Calculated properties

According to MACE-MPA-0 (machine-learned potential), orthorhombic In3Rh (space group Pnma) has a formation energy per atom of -0.3 eV/atom.
At the DFT (PBEsol) level, monoclinic SnAg2BaSSe3 (space group Cm) shows a formation energy per atom of -0.7 eV/atom.
According to DFT (PBEsol), tetragonal MgRuBa2N (space group P4/mmm) has a formation energy per atom of -0.2 eV/atom.
According to DFT (PBEsol), rhombohedral Pd4BaO8 (space group R-3m) has a formation energy per atom of -0.8 eV/atom.
At the hybrid DFT (HSE06) level, tetragonal Ti3TaP2 (space group I4mm) shows a formation energy per atom of -1.1 eV/atom.
At the hybrid DFT (HSE06) level, triclinic RbB3S5 (space group P1) shows a formation energy per atom of -0.7 eV/atom.
At the rev-vdW-DF2 level, trigonal Pt3Ti2S3Se7 (space group P3m1) shows a formation energy per atom of -0.7 eV/atom.
At the hybrid DFT (HSE06) level, rhombohedral Sn2CoMgO6 (space group R3) (remark: doubtful: it includes the strain energy of another functional's geometry) shows a formation energy per atom of -1.9 eV/atom.
At the PET-OMat-S (machine-learned potential) level, tetragonal Pd5Pt2Mn3 (space group P4/mmm) shows a formation energy per atom of -0.2 eV/atom.
According to hybrid DFT (HSE06), monoclinic Sn4Si9C (space group Cm) has a formation energy per atom of 0.3 eV/atom.
According to DFT (r2SCAN), KB2SbO6 (space group R-3) has a formation energy per atom of -2.3 eV/atom.
At the RPA@r2SCAN level, monoclinic RbAsF4 (space group C2) (remark: doubtful: it includes the strain energy of another functional's geometry) shows a formation energy per atom of -2.5 eV/atom.